Computed values

compound  space group  system  functional  remark  result  experiment
Te  Pm-3m  -  WC  -  calculated band gap 0.00 eV  Te (P3121): band gap = 0.32 eV (298 K)
PdNi₅  P-3m1  (11-20) facet, 7.6 Å film  HSE06  -  work function 4.18 eV  -
Nb₅Ni  Cmmm  -  PET-OMat-S (machine-learned potential)  -  shear modulus (Hill average) 43.21 GPa; Young's modulus (Hill average) 119.9 GPa; Poisson's ratio (Hill average) 0.388; longitudinal speed of sound in a polycrystal 5.274 km/s; transverse speed of sound in a polycrystal 2.260 km/s; elastic Debye temperature 295.0 K  -
ZrTiFe₂  P4/mmm  -  r2SCAN  doubtful: the average over energy may be far from the value at the Fermi level itself, and can even change the other way  density of states within about 0.4 eV of the Fermi level 0.470 states/eV per atom  -